First-principles data

## amorphous In-Zn-O with In:Zn = 2:1, In atom (bonded to 5 O; 3.40 Å from the defect) at an O vacancy holding one H (charge +1; as H on metal; the missing O was bonded to 3 In and 1 Zn; nearest metals In at 2.1 Å, In at 2.2 Å, In at 2.5 Å, Zn at 2.7 Å and In at 3.6 Å)
r2SCAN results
remark: such values missed their lab check, which had only other elements; a learned potential made the glass; includes a lasting rearrangement of the glass
quadrupole coupling constant C_Q of ¹¹⁵In: 201 MHz
EFG asymmetry parameter η: 0.40

## amorphous In-Zn-O with In:Zn = 5:1, In atom (bonded to 6 O; 3.35 Å from the defect) at an O vacancy with one H 4.1 Å away (charge +1; as H on metal; the missing O was bonded to 4 In; the metals nearest to the vacant site are In at 2.2 Å, In at 2.3 Å, In at 2.5 Å, In at 2.7 Å and Zn at 2.9 Å)
r2SCAN results
remark: such values missed their lab check, which had only other elements; a learned potential made the glass
quadrupole coupling constant C_Q of ¹¹⁵In: 175 MHz
EFG asymmetry parameter η: 0.85

## amorphous In-Ga-O with In:Ga = 2:1, In atom (bonded to 6 O at 2.11 to 2.29 Å), defect-free, melt-quenched sample 3
r2SCAN with semicore states results
remark: such values missed their lab check, which had only other elements; a learned potential made the glass
quadrupole coupling constant C_Q of ¹¹⁵In: 149 MHz

## amorphous mixed oxide of indium, gallium and zinc in the atomic proportions 3:2:1, In atom (bonded to 6 O; 3.99 Å from the defect) at an O vacancy holding one H (charge -1; as H on metal; the missing O was bonded to 2 In, 1 Ga and 1 Zn; nearest metals Zn at 1.8 Å, Ga at 2.0 Å, In at 2.2 Å, In at 2.6 Å and In at 3.3 Å)
HSE06 on r2SCAN geometries results
remark: such values missed their lab check, which had only other elements; a learned potential made the glass; it may ionize in a larger cell; metals trap two of the electrons, and in HSE06 such forms are almost never as stable as charge +1; includes a lasting rearrangement of the glass
quadrupole coupling constant C_Q of ¹¹⁵In: 134 MHz

## amorphous mixed oxide of indium, gallium and zinc in the atomic proportions 3:1:1, In atom (bonded to 6 O at 2.09 to 2.27 Å), defect-free, melt-quenched sample 5
LAK on r2SCAN geometries results
remark: such values missed their lab check, which had only other elements; a learned potential made the glass
quadrupole coupling constant C_Q of ¹¹⁵In: -211 MHz